DFT results

Task: estimate the r2SCAN meta-GGA result for the $\mathrm{As_{Te}}$ defect (site 3 of 3) in monoclinic Cd$_4$ZnSe$_2$Te$_3$ (space group C2) (site fraction 1/9).
Answer: lattice constant a 6.225 Å, lattice constant b 31.71 Å, lattice constant c 4.412 Å, mean distance from the doped site to its 4 nearest neighbours 2.512 Å and change in volume per atom -1.644 %

Q: What does HSEsol give for the (1 0 0) surface plane of tetragonal Mg$_2$CuInS$_4$ (space group I-42m) (14.0 Å thick)?
A: The calculated band gap is 2.20 eV.

Q: What does r²SCAN-L give for tetragonal V$_3$C$_2$ (space group P4/mbm)?
A: The volume is 9.3 Å³ per atom.

Task: estimate the HSE06 hybrid DFT result for the $\mathrm{Ni_{Sn}}$ defect in tetragonal rutile SnO$_2$ (site fraction 1/8).
Answer: calculated gap between filled and empty levels 1.584 eV